Calculated properties

Crystal & System & Method & Result \\
\hline
benitoite-type BaSi$_4$O$_9$ & V$_{\mathrm{Ba}}$ defect & hybrid DFT (HSE06) & free-to-bound emission linewidth at room temperature (electron capture in charge state -1) 0.86 eV \\
zinc blende InP & Cu$_{\mathrm{i}}$ migration, 1+ charge state & RPA+ on HSE06's orbitals & E$_{mig}$ for diffusion in three dimensions 0.66 eV \\